DFT results

At the PBEsol+DMFT level, the Mn-Pt-Cu compound MnPtCu2 [I4/mmm] (+4.5% uniaxial strain along [110]) shows a max. long-lived d moment (PM state) of 3.877 μ_B and a maximum short-time (τ = 0) d-shell moment of 3.977 μ_B.
At the PBEsol+DMFT level, the Hf-Ni compound Hf2Ni [I4/mcm] shows a max. long-lived d moment (PM state) of 0.034 μ_B, a maximum short-time (τ = 0) d-shell moment of 1.043 μ_B and a QP mass enhancement of 1.043.
According to PBEsol+DMFT, SrPbCu2O2S2 [P3m1] has a max. long-lived d moment (PM state) of 0.082 μ_B, a maximum short-time (τ = 0) d-shell moment of 0.640 μ_B and a QP mass enhancement of 1.093.
According to PBEsol+DMFT, 1T-TiTe2 [P-3m1] has a max. long-lived d moment (PM state) of 0.099 μ_B, a maximum short-time (τ = 0) d-shell moment of 1.546 μ_B and a QP mass enhancement of 1.149.